* PtPd2Ge4 (R-3m, No. 166): r2SCAN volume 17.5 Å³/atom
* Mo5Pt4 (I4/mmm, No. 139): r2SCAN volume 15.3 Å³/atom
* Co2Au10InSn3 (Cm, No. 8): PET-OMat-S (machine-learned potential) volume 18.7 Å³/atom
* Ba3SrO4 (Cmmm, No. 65): MACE-MPA-0 (machine-learned potential) volume 20.8 Å³/atom
* Mn6In3GaAl2 (Cm): MACE-MPA-0 (machine-learned potential) (remark: doubtful: it relaxed to a cell whose proportions differ from the given one's by over 8%) volume 15.5 Å³/atom
* Cs2Te3 (Cmc21, No. 36): PET-OMat-S (machine-learned potential) volume 48.3 Å³/atom
* ThBrCl (P21/m, No. 11): r2SCAN+D3(BJ) volume 28.0 Å³/atom
* Sb4S2SeTe3 (Cm): PET-OMat-S+D3(BJ) (machine-learned potential) volume 28.1 Å³/atom
* FeMn2CoNi8 (P-31m, No. 162): MACE-MPA-0 (machine-learned potential) volume 11.2 Å³/atom
* TaWN (P4/nmm): PET-OMat-S (machine-learned potential) volume 12.7 Å³/atom
* NbMoAl2 (P4mm, No. 99): r2SCAN+SOC volume 16.2 Å³/atom
* GeB2O3F2 (Cm, No. 8): rev-vdW-DF2 volume 9.8 Å³/atom